DFT results

## Sr2Cu4GeAs3 in P-4m2
DFT (r2SCAN) results
electronic density of states at the Fermi level N(E_F): 0.32 per eV per atom

## hexagonal CaYPt₄In₂ in P-6m2
DFT (r2SCAN) results
avg. Bader vol. (Ca): 12.6 Å^3
avg. Bader vol. (Y): 14.6 Å^3
avg. Bader vol. (Pt): 24.5 Å^3
avg. Bader vol. (In): 18.6 Å^3

## monoclinic La₄RuGa in C2/c
DFT (r2SCAN) results
magnitude of e²qQ/h at the Ga site: 20.3 MHz
highest nuclear quadrupole resonance frequency of gallium: 10.5 MHz

## Ba2Zn5Si3 in P4mm
DFT (r2SCAN) results
shortest Si–Si bond length: 2.50 angstrom
first-neighbor distance r(Zn–Si): 2.59 angstrom
first-neighbor distance r(Ba–Si): 3.35 angstrom

## orthorhombic KEr₂Cu₃Se₅ in Cmcm
DFT (r2SCAN) results
effective mass of holes in the a direction: 0.29 m₀
m_h* (∥ c): 1.0 m₀
b-axis hole mass m_h,b: 3.3 m₀

## tetragonal Nb₂VIr in P4₂/mmc
DFT (r2SCAN) results
partial DOS of Nb 4d states at E_F per eV and Nb atom: 0.50
partial DOS of V 3d states at E_F per eV and V atom: 1.08
partial DOS of Ir 5d states at E_F per eV and Ir atom: 0.38

## tetragonal Sr₂Ag₄InSn₃ in P-4m2
DFT (r2SCAN) results
reflectance dip wavelength: 500 nm
reflectivity at the dip wavelength: 36 %

## rhombohedral ytterbium oxychloride in R-3m
r2SCAN+rVV10 shifted to the HSE06 gap results
absorption threshold for vertical transitions at α = 1 μm⁻¹: 4.35 eV
calculated absorption onset relative to the band gap: 0.01 eV
absorption threshold for vertical transitions at α = 10 μm⁻¹: 4.70 eV
direct absorption coefficient at 589 nm: 0.00 per μm
photovoltaic efficiency limit of a 0.5 μm film from direct optical transitions: 0.0 %

## tetragonal CoSi₄ in I4/mmm
DFT (r2SCAN) results
mean ε2 over 800–2500 nm (interband only, no Drude term): 28

## C11H9F3N4O2 in P-1
r2SCAN+rVV10 results
average partial charge on carbon by Bader partitioning: 0.38 e
average partial charge on hydrogen by Bader partitioning: 0.18 e
average partial charge on oxygen by Bader partitioning: -0.52 e
average partial charge on nitrogen by Bader partitioning: -0.68 e
average partial charge on fluorine by Bader partitioning: -0.67 e

## rhombohedral TlSmTe₂ in R-3m
r2SCAN+rVV10 results
avg. Bader vol. (Tl): 32.0 Å^3
avg. Bader vol. (Sm): 20.2 Å^3
avg. Bader vol. (Te): 44.0 Å^3

## BaCu2As2 in P4/mmm
DFT (r2SCAN) results
mean ε2 over 800–2500 nm (interband only, no Drude term): 14

## KO4H4F in Pbca
DFT (r2SCAN) results
energy separation between the two highest valence bands: 0.00 eV

## trigonal K₂UBr₆ in P-31m
r2SCAN+rVV10 results
calculated energy gap: 1.04 eV

## Rh2NbSi in P4/mmm
DFT (r2SCAN) results
n(Rh 4d) per atom summed over filled states: 8.3
mean energy of the filled rhodium 4d states measured from the Fermi level: -3.67 eV
n(Nb 4d) per atom summed over filled states: 4.1
mean energy of the filled niobium 4d states measured from the Fermi level: -2.42 eV
n(Si 3p) per atom summed over filled states: 2.7
mean energy of the filled silicon 3p states measured from the Fermi level: -5.58 eV

## monoclinic ZrSnSi₂O₇ in C2
r2SCAN with spin–orbit coupling results
spin-orbit-induced spin splitting in the valence band: 0.00 meV
conduction-band spin splitting Δ_c: 0.00 meV
spin-splitting parameter α of the conduction band: 0.09 eV Å

## rhombohedral RbCeTeS in R3m
r2SCAN+rVV10 shifted to the HSE06 gap results
long-wavelength refractive index: 2.19
electronic contribution to the dielectric constant: 4.79
RI at 589 nm: 2.31
long-wavelength birefringence: 0.103
double refraction for 589 nm light: 0.141
absorption threshold for vertical transitions at α = 1 μm⁻¹: 2.48 eV

## tetragonal La₄CSb₂ in I4/mmm
r2SCAN+rVV10 results
first-neighbor distance r(La–C): 2.55 angstrom
first-neighbor distance r(La–Sb): 3.31 angstrom

## triclinic C₆H₄O₂N₂ in P-1
r2SCAN+rVV10 results
n(N 2p) per atom summed over filled states: 2.7
N 2p-band center vs. VBM (occupied states): -5.65 eV

## hexagonal Ca₂PtSi₃ in P6/mmm
DFT (r2SCAN) results
unscreened Drude ħω_p: 3.30 eV
smallest principal Drude plasma energy ħω_p: 3.03 eV
lowest plasmon frequency: 1.29 eV
optical transparency window width ΔE above the plasmon: 0.00 eV
solar absorptance α_s (opaque): 55 %
visible light transmittance of a 10 nm film: 35 %

## monoclinic HfTa₅C₅ in C2/m
DFT (r2SCAN) results
B_0: 290 GPa

## tetragonal W₄FeIr₅ in P4/mmm
DFT (r2SCAN) results
maximum ρλ over the transport axes: 21.2 ×10⁻¹⁶ Ω m²

## hexagonal Y₆NiAs₂ in P-62m
DFT (r2SCAN) results
d(log moment)/d(log volume): 0.21
incompressibility K: 68.1 GPa

## orthorhombic Ba₂CdBiAs in Cmc2₁
r2SCAN+rVV10 results
convex hull distance ΔE_hull: 3 meV/atom
cohesive energy E_c: 3.33 eV per atom
ρ_calc: 6.25 g/cm3
ΔE_f with SOC: -1.053 eV per atom

## SnV3Br8 in R-3m
r2SCAN+U+rVV10 results
m_h* (∥ c): 34 m₀

## monoclinic TlCuAsSe₃ in P2₁/m
r2SCAN+rVV10 results
electric field gradient (EFG) V_zz at arsenic nuclei: -2.32 ×10²¹ V/m²
quadrupole asymmetry parameter for arsenic: 0.06
magnitude of e²qQ/h at the As site: 17.5 MHz
highest nuclear quadrupole resonance frequency of arsenic: 8.73 MHz

## Cu2CdSn3S8 in R-3m
hybrid DFT (HSE06) results
calculated minimum direct energy gap: 1.69 eV
calculated E_gap with SO coupling: 1.53 eV
calculated SOC-corrected minimum direct gap: 1.68 eV

## orthorhombic cobalt phosphosulfide in Pmn2₁
DFT (r2SCAN) results
calculated minimum direct energy gap: 1.09 eV

## tetragonal Sc₃Co₂Ru in P4/mmm
DFT (r2SCAN) results
G-modulus: 64.3 GPa
Young's modulus: 162 GPa
Poisson's ratio: 0.26
ρ_calc: 6.20 g/cm3
incompressibility K: 112 GPa
universal anisotropy index A^U: 0.20

## orthorhombic Sc₃Mn₄Ge₄ in Immm
DFT (r2SCAN) results
electric field gradient (EFG) V_zz at manganese nuclei: -2.79 ×10²¹ V/m²
quadrupole asymmetry parameter for manganese: 0.22
magnitude of e²qQ/h at the Mn site: 22.3 MHz
highest nuclear quadrupole resonance frequency of manganese: 6.61 MHz

## MgGa2H2F6 in P-3m1
hybrid DFT (HSE06) results
calculated minimum direct energy gap: 7.80 eV
calculated E_gap with SO coupling: 7.64 eV

## GePO3F in P21/c
r2SCAN+rVV10 shifted to the HSE06 gap results
absorption threshold for vertical transitions at α = 1 μm⁻¹: 6.22 eV
calculated absorption onset relative to the band gap: 0.81 eV
absorption threshold for vertical transitions at α = 10 μm⁻¹: 6.49 eV
direct absorption coefficient at 589 nm: 0.00 per μm
photovoltaic efficiency limit of a 0.5 μm film from direct optical transitions: 0.0 %